First-principles data

Formula & Space group & System & Method & Remark & Result \\
\hline
CdNa$_2$SiS$_4$ & I$\bar{4}$2m & - & DFT-PBEsol & - & hole mass (harmonic mean over directions) 1.261 m_e; shear modulus (Hill average) 7.18 GPa; Young's modulus (Hill average) 20.34 GPa; elastic constant C11 50.72 GPa; elastic constant C12 40.96 GPa \\
H$_6$InGaN$_2$F$_6$ & Cm & (001) biaxial strain, ε$_∥$ = +2%, ε$_⊥$ = 0 & mBJ & doubtful & hole mass (harmonic mean over directions) 5.545 m_e \\
C6H4Br2O2Se & Pc & - & r²SCAN+D3(BJ) & doubtful & hole mass (harmonic mean over directions) 5.093 m_e \\
InAlAg$_2$O$_4$ & P2/m & - & TASK & - & hole mass (harmonic mean over directions) 0.780 m_e \\
TiAg$_3$F$_7$ & R3m & - & DFT-r2SCAN & doubtful & hole mass (harmonic mean over directions) 3.655 m_e \\
Lu$_3$O$_4$I & P4/mmm & - & SCAN & - & hole mass (harmonic mean over directions) 1.169 m_e \\
YAB (Al$_3$YB$_4$O$_{12}$) & - & at 8 GPa & DFT-HSE06 & doubtful & hole mass (harmonic mean over directions) 6.080 m_e \\
NiCo$_2$SrF$_8$ & P2/m & - & DFT-PBEsol & not the ground state; doubtful: the gap is so narrow that the bands may be inverted & hole mass (harmonic mean over directions) 6.154 m_e \\